{"formula": "LaOs₂Al₂B", "sg": "P4/mmm, tetragonal", "xc": "DFT (PBEsol)", "λep⟨(ħω)²⟩ [meV²]": 133, "Allen–Dynes logarithmic average frequency [meV]": 17.4}
{"formula": "TiReSi", "sg": "P6̄2m, hexagonal", "xc": "DFT (PBEsol)", "λep⟨(ħω)²⟩ [meV²]": 199, "Allen–Dynes logarithmic average frequency [meV]": 25.9}
{"formula": "La₂PI₂", "sg": "P3̄m1, trigonal", "xc": "DFT (PBEsol)", "λep⟨(ħω)²⟩ [meV²]": 66, "Allen–Dynes logarithmic average frequency [meV]": 13.2}
{"formula": "WAlB MAB phase", "xc": "DFT (PBEsol)", "λep⟨(ħω)²⟩ [meV²]": 343, "Allen–Dynes logarithmic average frequency [meV]": 23.9, "superconducting thermodynamic critical field Bc at T = 0 K [mT]": 0}
{"formula": "Y₃CdO", "sg": "Pm3̄m, cubic", "xc": "DFT (PBEsol)", "λep⟨(ħω)²⟩ [meV²]": 125, "Allen–Dynes logarithmic average frequency [meV]": 17.4}
{"formula": "LiYCu2P2", "sg": "P-3m1", "xc": "DFT (PBEsol)", "λep⟨(ħω)²⟩ [meV²]": 87, "Allen–Dynes logarithmic average frequency [meV]": 19.5}
{"formula": "Nb₂ReTc", "sg": "Fm3̄m, cubic", "xc": "DFT (PBEsol)", "λep⟨(ħω)²⟩ [meV²]": 100, "Allen–Dynes logarithmic average frequency [meV]": 22.7, "superconducting thermodynamic critical field Bc at T = 0 K [mT]": 0}
{"formula": "BaRh₂Ge₂", "sg": "I4/mmm, tetragonal", "xc": "DFT (PBEsol)", "λep⟨(ħω)²⟩ [meV²]": 51, "Allen–Dynes logarithmic average frequency [meV]": 13.1}
{"formula": "HfZnAl", "sg": "Imma, orthorhombic", "xc": "DFT (PBEsol)", "λep⟨(ħω)²⟩ [meV²]": 119, "Allen–Dynes logarithmic average frequency [meV]": 16.1}
{"formula": "YAg", "sg": "Pm3̄m, cubic", "xc": "DFT (PBEsol)", "λep⟨(ħω)²⟩ [meV²]": 44, "Allen–Dynes logarithmic average frequency [meV]": 9.1}
{"formula": "YRuAsO", "sg": "P4/nmm", "xc": "DFT (PBEsol)", "λep⟨(ħω)²⟩ [meV²]": 85, "Allen–Dynes logarithmic average frequency [meV]": 15.0}
{"formula": "PtCdPb", "sg": "F4̄3m, cubic", "xc": "r2SCAN meta-GGA", "λep⟨(ħω)²⟩ [meV²]": 35, "logarithmic average phonon frequency ω_log in r2SCAN [meV]": 7.9}